Calculated properties

r²SCAN run on Ni2FeRe [Cmcm, No. 63] finished: crystallographic density Dx = 12.79 g/cc, decomposition energy (negative if stable) = 192 meV atom⁻¹, cohesive energy per atom = 5.31 eV per atom, Fermi-level density of states = 0.76 per eV per atom
r2SCAN+rVV10 run on Mg3Ba2O5 [Pmmn, No. 59] finished: crystallographic density Dx = 5.13 g/cc, decomposition energy (negative if stable) = 41 meV atom⁻¹, cohesive energy per atom = 5.32 eV per atom
r2SCAN+rVV10 run on ZrNiSe5 [I4/mmm, No. 139] finished: crystallographic density Dx = 6.11 g/cc, decomposition energy (negative if stable) = 250 meV atom⁻¹, cohesive energy per atom = 4.09 eV per atom, Fermi-level density of states = 0.55 per eV per atom
r2SCAN+U+rVV10 run on CoWO6C [C2/m, No. 12] finished: crystallographic density Dx = 4.82 g/cc, decomposition energy (negative if stable) = 332 meV atom⁻¹, Fermi-level density of states = 0.05 per eV per atom
LAK run on Ba2SiP4 [I-42d, No. 122] finished: crystallographic density Dx = 3.78 g/cc, decomposition energy (negative if stable) = -31 meV atom⁻¹
SCAN run on Sr3As2 (strontium arsenide) [R-3c, No. 167] finished: crystallographic density Dx = 3.73 g/cc
r²SCAN run on Sc3Ge2 [I-42d, No. 122] finished: crystallographic density Dx = 4.46 g/cc, decomposition energy (negative if stable) = 108 meV atom⁻¹, cohesive energy per atom = 4.78 eV per atom, Fermi-level density of states = 0.60 per eV per atom
r²SCAN run on Pd13Co2Ti5 [C2/m, No. 12] finished: crystallographic density Dx = 10.02 g/cc, decomposition energy (negative if stable) = 38 meV atom⁻¹, cohesive energy per atom = 4.87 eV per atom, Fermi-level density of states = 0.36 per eV per atom
r²SCAN run on HfAg2GeO5 [C2/m, No. 12], no spin finished: crystallographic density Dx = 7.47 g/cc, cohesive energy per atom = 5.23 eV per atom
r2SCAN+rVV10 run on Al2Si2O9H4 [Cc, No. 9] finished: crystallographic density Dx = 2.66 g/cc, decomposition energy (negative if stable) = 9 meV atom⁻¹, cohesive energy per atom = 5.53 eV per atom [lab value: density = 2.6 g/cm³ (nacrite, specific gravity)]
r²SCAN run on Ti3TcO8 [C222] finished: crystallographic density Dx = 4.40 g/cc, decomposition energy (negative if stable) = 48 meV atom⁻¹, cohesive energy per atom = 6.45 eV per atom
r²SCAN run on Al2O3 (aluminum oxide) [Amm2, No. 38] finished: crystallographic density Dx = 2.74 g/cc, decomposition energy (negative if stable) = 75 meV atom⁻¹, cohesive energy per atom = 6.37 eV per atom [lab value: Al2O3 (alumina): density = 3.9 g/cm³; Al2O3 (phase not stated): cohesive energy = 3076 kJ/mol, or 6.3761 eV per atom (298.15 K, enthalpy of atomisation at 298 K)]
r2SCAN+D4 run on Bi2Se3 (bismuth(III) selenide) [Fd-3m, No. 227] finished: crystallographic density Dx = 5.73 g/cc, decomposition energy (negative if stable) = 279 meV atom⁻¹ [lab value: Bi2Se3 (R-3m): density = 7.51 g/cm³ (298 K)]
r2SCAN+U run on manganochromite (manganese chromite) finished: crystallographic density Dx = 4.91 g/cc, decomposition energy (negative if stable) = -46 meV atom⁻¹ [lab value: density = 4.97 g/cm³ (spinel)]
r²SCAN run on Zn2ScGe3 [I4/mmm, No. 139] finished: crystallographic density Dx = 5.84 g/cc, decomposition energy (negative if stable) = 132 meV atom⁻¹, cohesive energy per atom = 3.29 eV per atom, Fermi-level density of states = 0.34 per eV per atom
r²SCAN run on Ga7B3 [P21/m, No. 11] finished: crystallographic density Dx = 5.11 g/cc, decomposition energy (negative if stable) = 67 meV atom⁻¹, cohesive energy per atom = 3.78 eV per atom, Fermi-level density of states = 0.14 per eV per atom
r2SCAN+U run on PdNiF4 [P2/c, No. 13] finished: crystallographic density Dx = 5.41 g/cc, decomposition energy (negative if stable) = 21 meV atom⁻¹
r2SCAN+rVV10 run on BeGeW2Te6 [P1, No. 1] finished: crystallographic density Dx = 7.72 g/cc, decomposition energy (negative if stable) = 57 meV atom⁻¹, cohesive energy per atom = 4.09 eV per atom, Fermi-level density of states = 0.16 per eV per atom
r2SCAN+rVV10 run on Be2Zn2MgTe5 [P-3m1, No. 164] finished: crystallographic density Dx = 5.24 g/cc, decomposition energy (negative if stable) = 214 meV atom⁻¹, cohesive energy per atom = 2.94 eV per atom, Fermi-level density of states = 0.28 per eV per atom
r²SCAN run on TaSc2CuN4 [Pbcn, No. 60] finished: crystallographic density Dx = 6.77 g/cc, decomposition energy (negative if stable) = 40 meV atom⁻¹, cohesive energy per atom = 6.36 eV per atom
r2SCAN+U run on FeZnO2 [Fdd2, No. 43] finished: crystallographic density Dx = 5.25 g/cc, decomposition energy (negative if stable) = 54 meV atom⁻¹
r²SCAN run on HfZnN [P4/nmm, No. 129] finished: crystallographic density Dx = 10.64 g/cc, decomposition energy (negative if stable) = 245 meV atom⁻¹, cohesive energy per atom = 5.24 eV per atom, Fermi-level density of states = 0.33 per eV per atom
r²SCAN run on AlScCa3Sb4 [C2/m, No. 12] finished: crystallographic density Dx = 4.35 g/cc, decomposition energy (negative if stable) = 71 meV atom⁻¹, cohesive energy per atom = 3.65 eV per atom, Fermi-level density of states = 0.01 per eV per atom
r²SCAN run on ScLaSr2O5 [Ccce, No. 68], no spin finished: crystallographic density Dx = 4.98 g/cc, cohesive energy per atom = 6.19 eV per atom
r²SCAN run on Zn4BaO5 [C2, No. 5] finished: crystallographic density Dx = 5.84 g/cc, decomposition energy (negative if stable) = 109 meV atom⁻¹, cohesive energy per atom = 3.99 eV per atom
r2SCAN+U run on Cu3ZnFe8O16 [P-4m2] finished: crystallographic density Dx = 5.32 g/cc, decomposition energy (negative if stable) = 72 meV atom⁻¹
r2SCAN+rVV10 run on PtPdNa4Te4 [Pmc21, No. 26] finished: crystallographic density Dx = 5.60 g/cc, decomposition energy (negative if stable) = 38 meV atom⁻¹, cohesive energy per atom = 3.30 eV per atom
r2SCAN+rVV10 run on Au2VSb [C2/m] finished: crystallographic density Dx = 12.27 g/cc, decomposition energy (negative if stable) = 85 meV atom⁻¹, cohesive energy per atom = 3.90 eV per atom, Fermi-level density of states = 0.27 per eV per atom
r²SCAN run on PdMgCa4Si2 [I4/mcm, No. 140] finished: crystallographic density Dx = 3.06 g/cc, decomposition energy (negative if stable) = 47 meV atom⁻¹, cohesive energy per atom = 3.48 eV per atom, Fermi-level density of states = 0.18 per eV per atom
r2SCAN+U run on Fe18Zn5O32 [I-4, No. 82] finished: crystallographic density Dx = 5.07 g/cc, decomposition energy (negative if stable) = 35 meV atom⁻¹
r²SCAN run on MoZn2BaN4 [Pmn21, No. 31] finished: crystallographic density Dx = 5.96 g/cc, cohesive energy per atom = 4.27 eV per atom
r2SCAN+U run on RuTi2O5 [Pmn21, No. 31] finished: crystallographic density Dx = 5.34 g/cc, decomposition energy (negative if stable) = 64 meV atom⁻¹, Fermi-level density of states = 0.12 per eV per atom